With RPBE on rescaled r²SCAN geometries, we obtain for the point defect B_i in WC (tungsten monocarbide) [P-6m2] (P_B2H6 = P_H2 = 1 bar, solid solution only, compounds not considered) (remark: not checked against measurements; beyond the dilute limit, so only a formal value) a log10 of the solubility in B atoms per host atom (400 °C) of -1.6 and a log10 of the solubility in B atoms per host atom (800 °C) of 0.8. With PBEsol on rescaled r²SCAN geometries, we obtain for the point defect B_i in VSi2 (vanadium disilicide) [P6222] (P_B2H6 = P_H2 = 1 bar, solid solution only, compounds not considered) (remark: not checked against measurements; beyond the dilute limit, so only a formal value) a log10 of the solubility in B atoms per host atom (800 °C) of -1.1.